Computed values

When gaseous GeMeCl2 (name: dichloro(methyl)germanium) is calculated with ωB97M-V//ωB97X-D3(BJ) (remark: not checked against measurements), the ionisation energy (vertical) is 8.78 eV, the adiabatic ionization energy is 7.65 eV, the E(neutral) − E(anion) with both at the neutral equilibrium geometry is 2.00 eV, the adiabatic EA is 2.91 eV and the vertical detachment energy of the anion is 3.50 eV.
When gaseous SiF2ClI (name: chlorodifluoroiodosilane) is calculated with PBE0-D3(BJ)//ωB97X-D3(BJ), the ionisation energy (vertical) is 10.42 eV and the adiabatic ionization energy is 10.05 eV.
We ran r2SCAN-D4//ωB97X-D3(BJ) on gaseous Ni(CO)3(py) (name: tricarbonyl(pyridine)nickel) (remark: not checked against measurements; the double hybrid and the other functionals disagree) and found that its ionisation energy (vertical) is 7.70 eV and its adiabatic ionization energy is 7.43 eV.
When gaseous TiCl2Br2 (name: dibromodichlorotitanium) is calculated with B2GP-PLYP-D3(BJ)//ωB97X-D3(BJ), the ionisation energy (vertical) is 10.79 eV.